At the DFT (r2SCAN) level, BaNi5P3 [Cmcm] shows a DOS at the Fermi level of 0.55 per eV per atom. At the DFT (r2SCAN) level, NbWPd6 [Pmm2] shows a DOS at the Fermi level of 0.58 per eV per atom. According to DFT (r2SCAN), MgCoRuSn [F-43m] has a DOS at the Fermi level of 0.29 per eV per atom. According to DFT (r2SCAN), VCr3Al2C2 [P3m1] has a DOS at the Fermi level of 0.53 per eV per atom. According to DFT (r2SCAN), Mg6IrPd2 [P-3m1] has a DOS at the Fermi level of 0.33 per eV per atom. At the DFT (r2SCAN) level, CoRhIr [Imm2] shows a DOS at the Fermi level of 1.24 per eV per atom. At the DFT (r2SCAN) level, La6Zn5In [Cmmm] shows a DOS at the Fermi level of 1.11 per eV per atom. At the DFT (r2SCAN) level, Sc4RhZn3 [P4/mmm] shows a DOS at the Fermi level of 0.68 per eV per atom. At the r2SCAN+U level, Ni2InSnO6 [R3] shows a DOS at the Fermi level of 0.20 per eV per atom. According to DFT (r2SCAN), EuFe4P12 [Im-3] has a DOS at the Fermi level of 0.22 per eV per atom. At the DFT (r2SCAN) level, CuAl7 [Fm-3m] shows a DOS at the Fermi level of 0.32 per eV per atom. According to DFT (r2SCAN), Fe3GaAl [R-3m] has a DOS at the Fermi level of 0.47 per eV per atom. At the DFT (r2SCAN) level, Y3CBi [P4/mbm] shows a DOS at the Fermi level of 0.61 per eV per atom. According to DFT (r2SCAN), BaIrInSn [R3m] has a DOS at the Fermi level of 0.57 per eV per atom. At the DFT (r2SCAN) level, Yb3TaO6 [C2/m] shows a DOS at the Fermi level of 1.23 per eV per atom. According to DFT (r2SCAN), Sc6AgAl3 [P21/m] has a DOS at the Fermi level of 0.63 per eV per atom.